Hf₃SiN (Cmcm) by PET-MAD-S 1.6 (machine-learned potential) → G_VRH 109.5 GPa, VRH-averaged elastic modulus E 266.7 GPa, Poisson's ratio (Voigt–Reuss–Hill average) 0.218, vL (polycrystal) 4.997 km/s, vt (polycrystal) 3.000 km/s, Debye temperature derived from elastic moduli 394.0 K